1. Pd7Cd in Fm-3m, #225, +2.4% uniaxial strain along [110]: r2SCAN+D3(BJ) density of states N(E) averaged over approximately EF ± 0.2 eV 1.319 states/eV per atom, strain energy per atom 3.236 meV atom⁻¹, uniaxial stress (tension positive) 2.630 GPa
2. hexagonal Pd2Ge in P-62m, -3% biaxial strain in the (0001) plane: DFT (PBEsol) density of states N(E) averaged over approximately EF ± 0.2 eV 0.219 states/eV per atom, strain energy per atom 8.933 meV atom⁻¹, average in-plane stress (tensile positive) -3.603 GPa